At the RPBE level, a nanosheet of gallium oxychloride shows a valence band maximum below the vacuum level of 8.0 eV.
According to revPBE+D3(BJ), a sheet of AgP2BiSe6 (-3% biaxial strain in its plane) (remark: doubtful) has a valence band maximum below the vacuum level of 5.5 eV.
According to r²SCAN, a sheet of NbS2Cl2 has a valence band maximum below the vacuum level of 5.9 eV.
At the HSE06 level, a nanosheet of tin disulfide shows a valence band maximum below the vacuum level of 7.4 eV.
At the HSE06 level, a sheet of GeSSe (+1% biaxial strain in its plane) (remark: doubtful) shows a valence band maximum below the vacuum level of 6.7 eV.
According to HSE06, a sheet of MnBi2Te4 (remark: doubtful: the step to a band edge, which was taken from another method's bands, may not hold here) has a valence band maximum below the vacuum level of 5.2 eV.
According to WC, a nanosheet of ordered MoS1.5Se0.5 (remark: doubtful) has a valence band maximum below the vacuum level of 5.9 eV.
At the HSE06@PBE level, a sheet of WMoS4 (on the lattice of WMoSe4) shows a valence band maximum below the vacuum level of 5.8 eV.
According to SCAN, a nanosheet of MoSSe (biaxial strain ε∥ = +1.5%) has a valence band maximum below the vacuum level of 5.8 eV.
According to PBE, a sheet of Al2SeS has a valence band maximum below the vacuum level of 5.3 eV.
At the PBEsol level, a nanosheet of ordered SnS1.5Se0.5 (remark: doubtful) shows a valence band maximum below the vacuum level of 6.2 eV.
According to MS2, a nanosheet of GeBiSbS4 (remark: doubtful) has a valence band maximum below the vacuum level of 5.2 eV.